Computed values

MnAlSiO5 (Pnma) by r2SCAN+U → net moment 0.00 μB/atom
Rb₆PdSi₂ (R-3m) by r²SCAN → net moment 0.00 μB/atom
Pd15P2 (R-3) by r²SCAN → net moment 0.00 μB/atom
Ca6Ag2Hg (Immm) by r²SCAN → net moment 0.05 μB/atom
CuGa5Te8 (P-42m) by r²SCAN → net moment 0.00 μB/atom
Cu₂MoO₄ (Fddd) by r2SCAN+U → net moment 0.00 μB/atom
ordered Mg₀.₅Hg₀.₅B₂C₈N₈ (P-3m1) by HSE06+D3 → net moment 0.00 μB/atom
ordered Mg₀.₂Cd₀.₈Te (I-4) by r2SCAN+rVV10 → net moment 0.00 μB/atom
BeZnSi₂As₄ (I-4) by r2SCAN+rVV10 → net moment 0.00 μB/atom
Zr₆Ru₇Al₁₆ (Fm-3m) by r2SCAN+rVV10 → net moment 0.00 μB/atom
V₂Pd₅Pt₅ (C2/m) by r2SCAN+rVV10 → net moment 0.00 μB/atom
K₃SbSe₄ (I-43m) by r2SCAN+rVV10 → net moment 0.00 μB/atom
VW₂MnB₄ (Pmm2) by r²SCAN → net moment 0.34 μB/atom
Sr₈Pd₂₃TaO₃₂ (Imm2) by r²SCAN → net moment 0.00 μB/atom
Zr₃GaC₂ (P6₃/mmc) by r²SCAN → net moment 0.00 μB/atom
WRu₂Be (Fm-3m) by r²SCAN → net moment 0.00 μB/atom
Rb2GeSe3 (P-1) by r²SCAN → net moment 0.00 μB/atom
Y4Ni3Zn (Pmm2) by r²SCAN → net moment 0.00 μB/atom
Rb₃TaO₄ (Pnma) by r²SCAN → net moment 0.00 μB/atom
Sc2Ge3 (Immm) by r²SCAN → net moment 0.00 μB/atom
Sr₂Bi₂S₅ (P-3m1) by r²SCAN → net moment 0.00 μB/atom
Ti2TcCo (Fm-3m) by r²SCAN → net moment 0.00 μB/atom
Li6UPd12 (R-3) by r²SCAN (remark: the magnetic order is undecided) → net moment 0.00 μB/atom
ErFeB (P4/nmm) by r2SCAN+rVV10 (remark: 4f moments left out; the magnetic order is undecided) → net moment 0.00 μB/atom